TiSSe [P63mc]; PBE+D3(BJ); atomic volume 19.9 Å³/atom
SrTi2HfO6 [R32], under 1.5 GPa; GGA-PBE; volume strain ε_V -1.051 %